[rigid-ion Morse (force field)] orthorhombic Ca2ZnO3 (space group Immm): lowest optical phonon at the zone centre (negative if imaginary) = -99.44 cm⁻¹
[r2SCAN] hexagonal Ta4Nb3 (space group P6/mmm), ε_biax = -3.6% in the (0001) plane: lattice constant a = 5.024 Å, lattice constant c = 5.639 Å, density = 13.51 g/cm³, mean distance to the nearest neighbour = 2.647 Å, shortest distance from Nb to its first shell of neighbours = 2.512 Å, longest distance from Nb to its first shell of neighbours = 2.512 Å
[HSE06] monoclinic In2S3 (space group C2/m): calculated smallest direct gap = 1.857 eV; vs lab value: In2S3 (β, I41/amd): smallest direct gap 2.03 eV (300 K, optical)
[HSE06] triclinic Ta8MnMo (space group P-1): calculated band gap = 0.00 eV
[LDA] tetragonal Tl2PBi (space group I-42d): volume = 32.2 Å³/atom
[PET-OMAD-S+D3(BJ) (machine-learned potential)] rhombohedral ordered Zr0.75Ti0.25S2 (space group R-3m) (remark: without LO-TO splitting): top optical phonon = 345 cm-1
[MS-B86bl] hexagonal AuAl6Si2 (space group P-62m): energy of formation = -0.07 eV/atom
[r2SCAN] monoclinic Sc4TiVPd6 (space group C2/m) (remark: doubtful): net moment = 0.22 μB/atom
[PBEsol] Zr2AgAl (space group Pmmm): volume = 18.9 Å³/atom
[HSE06] tetragonal Ir5Pt3 (space group P4/mmm), at the lattice parameters of Ir5Rh3: lowest optical phonon at the zone centre (negative if imaginary) = 56.30 cm⁻¹
[PBEsol] tetragonal ordered LuW0.5Mo0.5 (space group P4mm): energy of formation = 0.14 eV/atom
[BEEF-vdW] tetragonal Li2CaTiO4 (space group I-42m): shear modulus (Hill average) = 35.25 GPa, Young's modulus (Hill average) = 90.93 GPa, elastic constant C11 = 194.8 GPa, elastic constant C12 = 51.51 GPa, elastic constant C13 = 54.55 GPa
[TPSS] orthorhombic MnAu2 (space group Immm) (remark: doubtful: it includes the strain energy of another functional's geometry): energy of formation = -0.13 eV/atom
[r2SCAN] orthorhombic ordered Ba0.75Ca0.25Te (space group Cmmm), ε_biax = -2% in the (001) plane: energy relative to the unstrained cell = 6.667 meV/atom, mean in-plane stress, positive in tension = -1.335 GPa
[PET-OMat-S (machine-learned potential)] D03 Fe3Ga (space group Fm-3m), external pressure of 4 GPa: lowest optical phonon at the zone centre (negative if imaginary) = 215.5 cm⁻¹
[HSE06+D3(BJ)] trigonal Hf3PtSe8 (space group P-3m1), ε_biax = -0.8% in the (0001) plane (remark: without LO-TO splitting): top optical phonon = 252 cm-1